HfZn4 (space group I4/m) was studied in r2SCAN, where its ρ equals 9.31 g/cm3, its energy above the convex hull of competing phases equals 175 meV/atom, its cohesive energy per atom equals 2.49 eV atom⁻¹ and its density of states at the Fermi level equals 0.55 per eV per atom.
A (11-21) slab of ThCoGa intermetallic (space group P-62m) (non-spin-polarized) was studied in r2SCAN, where its surface energy per unit area equals 1.37 J m⁻².
Within r2SCAN, BiO4N (space group Aem2) is found to have a bulk elastic modulus of 26 GPa.
Pb7CuSn24Te32 (lead copper tin telluride) (space group R3m) was studied in r2SCAN, where its enthalpy of formation equals -0.30 eV atom⁻¹.
Within r2SCAN, Mn4Fe2Ga3 intermetallic (space group I4/mmm) is found to have a bulk elastic modulus of 108 GPa.
Within r2SCAN+rVV10, Ag2CdSnS4 (silver cadmium tin sulfide) (space group I-42m) is found to have a ρ of 4.94 g/cm3, an energy above the convex hull of competing phases of 13 meV/atom and a cohesive energy per atom of 3.36 eV atom⁻¹. As measured, Ag2CdSnS4 (orthorhombic, Cmc21) has a density of 4.9521 g/cm³ (X-ray density).
Within r2SCAN, the (101) surface of Tl2Cu2S3 (space group Pnma) is found to have a surface energy per unit area of 0.22 J m⁻².
Ti3Sn2O10 (titanium tin oxide) (space group Cmm2) was studied in HSE06, where its V/N equals 11.0 A^3/atom.